Computed values

DFT-PBEsol gives the (116) face of In3Li2Ge3 in I-4m2, tetragonal a γ_surf of 0.71 J/m². r2SCAN+U gives WAg4O5 in I-4, tetragonal a ρ_calc of 6.82 g/cc and a signed distance to the hull of all other phases (positive above) of 48 meV atom⁻¹. DFT (r2SCAN) predicts that WAlO4 in C2/m, monoclinic (temperature: 300) has a c-axis κ_lat at 300 K from first-principles Boltzmann transport (r²SCAN) of 27.78 W/m-K. ensemble Monte Carlo (on r2SCAN's valleys corrected by HSE06) gives AlZnLi4As3 in Cm, monoclinic (bands: hse06, direction: fastest, kelvin: 300, field: 100, length: 50) a μe along the field (Monte Carlo) of 500 cm²/Vs. DFT (r2SCAN) gives Sn5TeS4 in Pnma, orthorhombic a net spin moment of 0.00 μB/atom. DFT (r2SCAN) predicts that MgZn3Se4 in I-42m has a ρ_calc of 4.72 g/cc, a signed distance to the hull of all other phases (positive above) of 11 meV atom⁻¹ and a cohesive energy (E_coh) of 3.02 eV/atom. hybrid DFT (HSE06) gives Th11Cr3Lu6O40 in P-42m, tetragonal a calculated smallest valence-to-conduction band separation at the same k-point of 3.52 eV. r2SCAN+U predicts that Cu6K4O5 in P-62c, hexagonal has a formation energy per atom of -1.03 eV/atom. rev-vdW-DF2 predicts that Au7Cs3 in P-1, triclinic has a ρ_calc of 9.86 g/cc, a signed distance to the hull of all other phases (positive above) of 47 meV atom⁻¹ and a Fermi-level density of states of 0.30 per eV per atom. r2SCAN, Reuss's bound at 300 K gives AlBeB3O7 in P-43m, cubic a BR (300 K, r2SCAN) of 200.3 GPa. hybrid DFT (HSE06) gives GaNaI4 in I-4, tetragonal a formation energy per atom of -0.89 eV/atom. hybrid DFT (HSE06) gives barium hexafluorostannate in R-3, rhombohedral a calculated smallest valence-to-conduction band separation at the same k-point of 7.85 eV.